DFT results

According to HSE06, Zn_Al (site 6 of 6) in triclinic Al3PAsSb (P1) (1 in 24) has a calculated largest energy gap near the Fermi level of 0.903 eV and a calculated highest occupied to lowest unoccupied eigenvalue gap of 0.000 eV. According to r²SCAN, Mg substituting for Ca in CaHfN2 (R-3m) (1 in 16) has a calculated largest energy gap near the Fermi level of 0.881 eV and a calculated highest occupied to lowest unoccupied eigenvalue gap of 0.881 eV. According to r2SCAN0, Cd_Al (4-fold site) in monoclinic CaAl2SiO6 (Cc) (1 in 8) has a calculated largest energy gap near the Fermi level of 3.479 eV, a calculated highest occupied to lowest unoccupied eigenvalue gap of 3.128 eV, a net spin magnetisation per cell of 1 μB and a maximum local spin moment of 0.756 μB. According to DD-PBE0, neutral Ga_Al in orthorhombic ordered Ga0.75Al0.25P0.75Sb0.25 (Amm2) (32-atom cell) has a calculated largest energy gap near the Fermi level of 0.611 eV and a calculated highest occupied to lowest unoccupied eigenvalue gap of 0.611 eV. At the revTPSS level, neutral V_N (site 6 of 8) in monoclinic ordered Sn0.5GeSi1.5N4 (Pm) (28-atom cell) (remark: doubtful) shows a calculated largest energy gap near the Fermi level of 0.445 eV. At the LDA+U level, rhombohedral Tl2O (R-3m) shows a calculated largest energy gap near the Fermi level of 0.418 eV and a calculated highest occupied to lowest unoccupied eigenvalue gap of 0.418 eV. At the r2SCAN+rVV10 level, a neutral Ba vacancy (12-fold site) in Ba2Ta2O7 (Cmcm) (44-atom cell) shows a calculated largest energy gap near the Fermi level of 3.285 eV and a calculated highest occupied to lowest unoccupied eigenvalue gap of 0.000 eV. At the HSE12s+SOC level, orthorhombic ordered In0.75Al0.25As0.5Sb0.5 (Amm2) shows a calculated largest energy gap near the Fermi level of 0.302 eV and a calculated highest occupied to lowest unoccupied eigenvalue gap of 0.302 eV. At the r²SCAN level, neutral Cu_i in tetragonal Na5CuO2Te (P4/mmm) (36-atom cell) shows a calculated largest energy gap near the Fermi level of 1.281 eV and a calculated highest occupied to lowest unoccupied eigenvalue gap of 0.261 eV. At the PBEsol level, P substituting for O (site 1 of 9) in La4LuScO9 (Cm) (1 in 18) shows a calculated largest energy gap near the Fermi level of 1.830 eV and a calculated highest occupied to lowest unoccupied eigenvalue gap of 0.421 eV. At the HSE12 level, Cd_Cu in delafossite LaCuO2 (R-3m) (12.5% Cd) shows a calculated largest energy gap near the Fermi level of 2.261 eV, a calculated highest occupied to lowest unoccupied eigenvalue gap of 0.948 eV, a net spin magnetisation per cell of 1 μB and a maximum local spin moment of 0.152 μB. At the HSE06 level, Bi_Te in trigonal Pb2CdSeTe2 (P-3m1) (1 in 8) shows a calculated largest energy gap near the Fermi level of 0.440 eV and a calculated highest occupied to lowest unoccupied eigenvalue gap of 0.000 eV.